Task: estimate the transition-state theory on r²SCAN+rVV10 result for one Zr adatom at the triangular-microfaceted B step of the Cu(111) surface (remark: this method missed its lab check on barriers; the adatom is metastable, as it's lower once it enters or rearranges the surface; the prefactor is assumed, and may be tenfold off; only a scale, as the barrier is under 3 kT).
Answer: step-edge exchange rate per path for adatom descent at 100 °C 1.5e+11 s⁻¹, step-edge exchange rate per path for adatom descent at 250 °C 3.1e+11 s⁻¹ and step-edge exchange rate per path for adatom descent at 400 °C 4.7e+11 s⁻¹

Task: estimate the transition-state theory on r²SCAN+rVV10 with PBEsol's prefactor result for a single Co adatom at a close-packed step on vicinal V(110) (remark: this method missed its lab check on barriers; the adatom is metastable, as it's lower once it enters or rearranges the surface; the program warned about an electronic state; functionals disagree on its spin; the prefactor is assumed, and may be tenfold off).
Answer: step-edge exchange rate per path for adatom descent at 25 °C 3.1e+06 s⁻¹, step-edge exchange rate per path for adatom descent at 100 °C 4.7e+07 s⁻¹, step-edge exchange rate per path for adatom descent at 250 °C 1e+09 s⁻¹ and step-edge exchange rate per path for adatom descent at 400 °C 5.8e+09 s⁻¹

Q: What does transition-state theory on PBEsol with r²SCAN+rVV10's prefactor give for a single adatom of Mn at a step of type A (square microfacet) on Al(111) (remark: the same calculation in r2SCAN+rVV10 missed its lab check on barriers; the adatom is metastable, as it's lower once it enters or rearranges the surface; the prefactor is assumed, and may be tenfold off; only a scale, as the barrier is under 3 kT)?
A: The step-edge exchange rate per path for adatom descent at 100 °C is 1.9e+11 s⁻¹, the step-edge exchange rate per path for adatom descent at 250 °C is 3.8e+11 s⁻¹ and the step-edge exchange rate per path for adatom descent at 400 °C is 5.6e+11 s⁻¹.

Task: estimate the transition-state theory on RPBE with r²SCAN+rVV10's prefactor result for a single adatom of Rh at a step of type A (square microfacet) on Ag(111) (remark: the same calculation in r2SCAN+rVV10 missed its lab check on barriers; the adatom is metastable, as it's lower once it enters or rearranges the surface; the prefactor is assumed, and may be tenfold off; only a scale, as the barrier is under 3 kT).
Answer: step-edge exchange rate per path for adatom descent at 100 °C 1.1e+11 s⁻¹, step-edge exchange rate per path for adatom descent at 250 °C 2.3e+11 s⁻¹ and step-edge exchange rate per path for adatom descent at 400 °C 3.3e+11 s⁻¹

Task: estimate the transition-state theory on PBEsol with r²SCAN+rVV10's prefactor result for a single adatom of Fe at a step of type A (square microfacet) on Ir(111) (remark: the same calculation in r2SCAN+rVV10 missed its lab check on barriers; the prefactor is assumed, and may be tenfold off).
Answer: step-edge exchange rate per path for adatom descent at 25 °C 0.00063 s⁻¹, step-edge exchange rate per path for adatom descent at 100 °C 0.89 s⁻¹, step-edge exchange rate per path for adatom descent at 250 °C 3500 s⁻¹ and step-edge exchange rate per path for adatom descent at 400 °C 340000 s⁻¹

Q: What does transition-state theory on r²SCAN+rVV10 with RPBE's prefactor give for a single adatom of Pt at a step of type A (square microfacet) on Co(0001) (remark: this method missed its lab check on barriers; the prefactor is assumed, and may be tenfold off; only a scale, as the barrier is under 3 kT)?
A: The step-edge exchange rate per path for adatom descent at 25 °C is 8.1e+11 s⁻¹, the step-edge exchange rate per path for adatom descent at 100 °C is 9.3e+11 s⁻¹, the step-edge exchange rate per path for adatom descent at 250 °C is 1.1e+12 s⁻¹ and the step-edge exchange rate per path for adatom descent at 400 °C is 1.2e+12 s⁻¹.

Q: What does transition-state theory on r²SCAN+rVV10 with PBEsol's prefactor give for one Ni adatom at the triangular-microfaceted B step of the Pt(111) surface (remark: this method missed its lab check on barriers; the slab's magnetism may be an artefact; the prefactor is assumed, and may be tenfold off)?
A: The step-edge exchange rate per path for adatom descent at 25 °C is 300 s⁻¹, the step-edge exchange rate per path for adatom descent at 100 °C is 31000 s⁻¹, the step-edge exchange rate per path for adatom descent at 250 °C is 6e+06 s⁻¹ and the step-edge exchange rate per path for adatom descent at 400 °C is 1.1e+08 s⁻¹.

Q: What does transition-state theory on r²SCAN+rVV10 give for a single adatom of Rh at a step of type A (square microfacet) on Au(111) (remark: this method missed its lab check on barriers; the adatom is metastable, as it's lower once it enters or rearranges the surface; the prefactor is assumed, and may be tenfold off; only a scale, as the barrier is under 3 kT)?
A: The step-edge exchange rate per path for adatom descent at 25 °C is 7.7e+11 s⁻¹, the step-edge exchange rate per path for adatom descent at 100 °C is 9.3e+11 s⁻¹, the step-edge exchange rate per path for adatom descent at 250 °C is 1.1e+12 s⁻¹ and the step-edge exchange rate per path for adatom descent at 400 °C is 1.3e+12 s⁻¹.